{"compound": "clean W(110) surface", "system": "reaction [C2H5S]* + Hf(NMe2)4 → NMe2* + [C2H5S]Hf(NMe2)3 (Hf(NMe2)4 = tetrakis(dimethylamido)hafnium) at a full inhibitor layer of diethyl disulfide (bound by Et2S2 → 2 C2H5S*; 2.7 per nm²), less one molecule per cell,, 1.48 nm² supercell", "method": "rev-vdW-DF2//r2SCAN+rVV10", "remark": "not checked against measurements; an unconfirmed saddle", "saddle-point energy relative to the isolated reactants [eV]": 0.14, "activation energy from the adsorbed state [eV]": 0.92}
{"compound": "clean Mo(110) surface", "system": "reaction [C6H5N]H* + Al(iBu)3 → [C6H5N]Al(iBu)2* + isobutane (Al(iBu)3 = triisobutylaluminium) at a full inhibitor layer of aniline (bound by aniline → C6H6N* + ½ H2; 2.6 per nm²), 1.54 nm² supercell", "method": "optB88-vdW//r2SCAN+rVV10", "remark": "not checked against measurements", "saddle-point energy relative to the isolated reactants [eV]": -0.07, "activation energy from the adsorbed state [eV]": 1.25, "reaction energy from the separated reactants to the adsorbed products [eV]": -1.96, "ΔE_r for non-interacting reactants going to non-interacting products [eV]": -1.43}
{"compound": "Ru(0001), with a quarter layer of O in hcp hollows (2×2)", "system": "reaction [C6H6N]H* + Ru(EtCp)2 → [C6H6N]Ru(EtCp)* + EtCpH (Ru(EtCp)2 = bis(ethylcyclopentadienyl)ruthenium) at a full inhibitor layer of aniline (bound by aniline → C6H6N* + ½ H2; 4.0 per nm²), less one molecule per cell,, 1.76 nm² cell", "method": "optB88-vdW//r2SCAN+rVV10", "remark": "not checked against measurements", "saddle-point energy relative to the isolated reactants [eV]": 1.25, "activation energy from the adsorbed state [eV]": 2.33, "reaction energy from the separated reactants to the adsorbed products [eV]": 0.59, "ΔE_r for non-interacting reactants going to non-interacting products [eV]": 1.23}
{"compound": "(0001) facet of hexagonal La₂O₃ bearing 10.0 hydroxyl (OH) groups per square nanometer", "system": "reaction [C6H6N]* + MoCl5 → Cl* + [C6H6N]MoCl4 at a full inhibitor layer of aniline (bound by aniline + OH* → C6H6N* + H2O; 3.3 per nm²), less one molecule per cell,, 1.20 nm² supercell", "method": "r2SCAN+rVV10", "remark": "not checked against measurements; the slab has a lower form; the surface has many forms, and lower ones may exist", "saddle-point energy relative to the isolated reactants [eV]": -1.29, "ΔE_r for non-interacting reactants going to non-interacting products [eV]": -1.39}
{"compound": "clean (100) surface of TiN", "system": "reaction SiH3(NSi2H6) → SiH3* + NSi2H6* at a full inhibitor layer of aniline (bound by aniline → C6H6N* + ½ H2; 4.5 per nm²), less one molecule per cell,, 1.78 nm² supercell", "method": "r2SCAN+rVV10", "remark": "not checked against measurements; the top may be a constrained point on the way into the layer", "saddle-point energy relative to the isolated reactants [eV]": -0.52, "change in transition-state energy due to the inhibitor (inhibited − uninhibited, most favorable site on each) [eV]": 1.34}
{"compound": "non-crystalline HfO₂ with 6.7 surface OH groups per square nanometer", "system": "reaction O-H* + HfCl4 → O-HfCl3* + HCl at a full inhibitor layer of dichlorodimethylsilane (bound by SiMe2Cl2 + H* → SiC2H6Cl* + HCl; 3.3 per nm²), 1.19 nm² supercell", "method": "optB88-vdW//r2SCAN+rVV10", "remark": "not checked against measurements; one patch of a glass that a learned potential made", "saddle-point energy relative to the isolated reactants [eV]": 1.28, "activation energy from the adsorbed state [eV]": 2.11, "change in transition-state energy due to the inhibitor (inhibited − uninhibited, most favorable site on each) [eV]": 2.77, "reaction energy from the separated reactants to the adsorbed products [eV]": -0.03, "ΔE_r for non-interacting reactants going to non-interacting products [eV]": 0.28}
{"compound": "non-crystalline SiO₂ with 4.1 surface OH groups per square nanometer", "system": "reaction O-H* + CoCp(CO)2 → O-Co(CO)2* + CpH (CoCp(CO)2 = dicarbonyl(cyclopentadienyl)cobalt) at a full inhibitor layer of acetic acid (bound by AcOH + OH* → C2H3O2* + H2O; 3.4 per nm²), less one molecule per cell,, 1.45 nm² supercell", "method": "r2SCAN+rVV10", "remark": "not checked against measurements; one patch of a glass that a learned potential made; the slab has a lower form", "saddle-point energy relative to the isolated reactants [eV]": 1.49, "activation energy from the adsorbed state [eV]": 2.18, "change in transition-state energy due to the inhibitor (inhibited − uninhibited, most favorable site on each) [eV]": 0.38, "reaction energy from the separated reactants to the adsorbed products [eV]": 0.63, "ΔE_r for non-interacting reactants going to non-interacting products [eV]": 1.36}
{"compound": "OH-terminated disordered RuO₂ layer on Ru(0001) at 3.8 OH/nm², modelling native ruthenium oxide", "system": "reaction Ru(tmm)(CO)3 → Ru(tmm)(CO)2* + CO (Ru(tmm)(CO)3 = tricarbonyl(trimethylenemethane)ruthenium) at a full inhibitor layer of butylphosphonic acid (bound by BuPO3H2 + OH* → PC4H10O3* + H2O; 3.8 per nm²), 1.57 nm² supercell", "method": "rev-vdW-DF2//r2SCAN+rVV10", "remark": "not checked against measurements; from a constrained structure, not a true saddle; its electronic state is in doubt; one patch of a glass that a learned potential made", "saddle-point energy relative to the isolated reactants [eV]": 3.88, "activation energy from the adsorbed state [eV]": 4.47, "change in transition-state energy due to the inhibitor (inhibited − uninhibited, most favorable site on each) [eV]": 3.30}
{"compound": "Si0.5Ge0.5(100), with OH on each dimer's Si and H on its Ge, on alternate sides of the row", "system": "reaction O-H* + MoF6 → O-MoF5* + HF, 1.22 nm² cell", "method": "rev-vdW-DF2//r2SCAN+rVV10", "remark": "r2SCAN+rVV10 missed its lab check on barriers; one random arrangement of the alloy", "saddle-point energy relative to the isolated reactants [eV]": -0.29}
{"compound": "amorphous Al2O3 with 7.2 OH per nm²", "system": "reaction O-[C3H9Si]* + WOCl4 → O-WCl4(O[C3H9Si])* at a full inhibitor layer of (dimethylamino)trimethylsilane (bound by SiMe3(NMe2) + H* → SiC3H9* + C2H7N; 2.7 per nm²), 1.11 nm² cell", "method": "rev-vdW-DF2//r2SCAN+rVV10", "remark": "not checked against measurements; one patch of a glass that a learned potential made; the slab has a lower form", "saddle-point energy relative to the isolated reactants [eV]": 0.91, "activation energy from the adsorbed state [eV]": 1.48, "reaction energy from the separated reactants to the adsorbed products [eV]": -0.72}
{"compound": "a-Si₂N₂O with NH₂, OH and NH surface densities of 1.7, 3.4 and 3.4 nm⁻²", "system": "reaction O-H* + Hf(NMe2)4 → O-Hf(NMe2)3* + HNMe2 (Hf(NMe2)4 = tetrakis(dimethylamido)hafnium) at a full inhibitor layer of (dimethylamino)trimethylsilane (bound by SiMe3(NMe2) + H* → SiC3H9* + C2H7N; 2.5 per nm²), less one molecule per cell,, 1.18 nm² supercell", "method": "HSE06-D3(BJ)//r2SCAN+rVV10", "remark": "not checked against measurements; its edge-sharing tetrahedra may be unusually reactive; one patch of a glass that a learned potential made; the slab has a lower form", "saddle-point energy relative to the isolated reactants [eV]": -0.27, "activation energy from the adsorbed state [eV]": 0.66, "change in transition-state energy due to the inhibitor (inhibited − uninhibited, most favorable site on each) [eV]": 1.19, "reaction energy from the separated reactants to the adsorbed products [eV]": -1.36, "ΔE_r for non-interacting reactants going to non-interacting products [eV]": -0.76}
{"compound": "NH₂/NH-terminated amorphous Si₃N₄ (4.3 NH₂/nm², 4.3 NH/nm²)", "system": "reaction N-H* + MoCp2H2 → N-MoH2(C5H5)* + CpH (MoCp2H2 = bis(cyclopentadienyl)dihydridomolybdenum) at a full inhibitor layer of acetic acid (bound by AcOH + NH2* → C2H3O2* + NH3; 4.3 per nm²), less one molecule per cell,, 1.16 nm² supercell", "method": "rev-vdW-DF2//r2SCAN+rVV10", "remark": "not checked against measurements; its edge-sharing tetrahedra may be unusually reactive; one patch of a glass that a learned potential made; the slab has a lower form", "saddle-point energy relative to the isolated reactants [eV]": 2.74, "activation energy from the adsorbed state [eV]": 3.50, "change in transition-state energy due to the inhibitor (inhibited − uninhibited, most favorable site on each) [eV]": 1.38, "reaction energy from the separated reactants to the adsorbed products [eV]": 2.08, "ΔE_r for non-interacting reactants going to non-interacting products [eV]": 2.37}
{"compound": "bare Ir(111)", "system": "reaction Ru(EtCp)2 → Ru(EtCp)* + EtCp* (Ru(EtCp)2 = bis(ethylcyclopentadienyl)ruthenium), 1.02 nm² cell", "method": "optB88-vdW//r2SCAN+rVV10", "remark": "r2SCAN+rVV10 missed its lab check on barriers; a higher saddle may lie on the way; crowded by its periodic images", "saddle-point energy relative to the isolated reactants [eV]": -1.94}
{"compound": "clean Cu(111) surface", "system": "reaction Ru(EtCp)2 → Ru(EtCp)* + EtCp* (Ru(EtCp)2 = bis(ethylcyclopentadienyl)ruthenium) at a full inhibitor layer of 1,2,4-triazole (bound by triazole → C2H2N3* + ½ H2; 5.4 per nm²), less one molecule per cell,, 1.48 nm² supercell", "method": "optB88-vdW//r2SCAN+rVV10", "remark": "not checked against measurements; a lower path may exist; from a constrained structure, not a true saddle; the inhibitors move aside, over an unknown barrier", "saddle-point energy relative to the isolated reactants [eV]": 1.52, "activation energy from the adsorbed state [eV]": 2.47}
{"compound": "Si(100)-(2×1), with one NH2 and one H on each dimer, and every NH2 on the same side of the row", "system": "reaction [C4H9S]* + Hf(NMe2)4 → NMe2* + [C4H9S]Hf(NMe2)3 (Hf(NMe2)4 = tetrakis(dimethylamido)hafnium) at a full inhibitor layer of butanethiol (bound by BuSH + NH2* → C4H9S* + NH3; 3.4 per nm²), 1.18 nm² cell", "method": "HSE06-D3(BJ)//r2SCAN+rVV10", "remark": "not checked against measurements", "saddle-point energy relative to the isolated reactants [eV]": 1.52, "activation energy from the adsorbed state [eV]": 2.21, "reaction energy from the separated reactants to the adsorbed products [eV]": -1.01, "ΔE_r for non-interacting reactants going to non-interacting products [eV]": 0.04}
{"compound": "bare NiAl(110)", "system": "reaction HfCp(NMe2)3 → C11H22HfN3* + H* (by C-H scission; HfCp(NMe2)3 = (cyclopentadienyl)tris(dimethylamido)hafnium), 0.92 nm² cell", "method": "optB88-vdW//r2SCAN+rVV10", "remark": "r2SCAN+rVV10 missed its lab check on barriers", "saddle-point energy relative to the isolated reactants [eV]": -0.07}